| formula | symmetry | system | method | remark | computed direct band gap [eV] | experimental value |
|---|---|---|---|---|---|---|
| CaPbO3 | Pnma | (001) surface, 5.7 Å film | HISS | - | 2.800 | - |
| Ag1 Al1 Hg2 S4 | I-42m | - | HSE06 hybrid DFT | - | 1.576 | - |
| In1 Sc1 Se3 Zn1 | Cmcm | - | HSE06 hybrid DFT | - | 2.061 | - |
| GaAl4AsSb4 | Imm2 | (100) surface, 6.4 Å film | HSEsol | - | 0.811 | - |
| Ga1 K1 Po2 | I4/mcm | (101) face, 8.2 Å thick film | HISS | - | 2.071 | - |
| Cl2 H3 Rb5 | C2/m | (010) face, 8.7 Å thick film | HSE12s | doubtful: the cells may differ in a second way, such as a distortion that only some of them made, so their differences needn't come from the stated change | 3.524 | - |
| Hg1 Se2 Zn1 | Cm | (010) face, 6.2 Å thick film | HISS | - | 2.327 | - |
| Ge1 O8 Ti1 Zr2 | Imm2 | - | DFT (PBEsol) | - | 2.092 | - |
| Cd6 S1 Se4 Te1 | C2 | (100) face, 12.9 Å thick film | HSE06 hybrid DFT | - | 2.020 | - |
| Ca1 O3 Sn1 | R-3 | (10-11) face, 4.5 Å thick film | HSE06 hybrid DFT | - | 3.953 | - |
| Ca2 Mg1 Se3 | Immm | (100) face, 8.1 Å thick film | HSE06 hybrid DFT | - | 2.280 | - |
| Ca1 N2 Si1 | I-42d | (110) face, 7.4 Å thick film | MS1 | - | 3.014 | bulk Ca1 N2 Si1 (orthorhombic, Pbca): optical gap = 4.16 eV (approximate value, diffuse reflection spectrum) |
| Ge1 Si5 | P2/c | (010) face, 10.9 Å layer with hydrogen surface passivation | HSE06 hybrid DFT | - | 1.782 | - |
| Ca2ZnO3 | Cmc21 | - | HSE12s | - | 4.445 | - |
| Ge1 In1 Sb1 Te4 | R3m | 2D slab, 1L | HSE06 hybrid DFT | - | 1.156 | - |
| Ag1 As2 Rb5 | R-3m | (11-20) face, 8.9 Å thick film | r2SCAN meta-GGA | doubtful: the gap is so narrow that the bands may be crossed or inverted | 0.108 | - |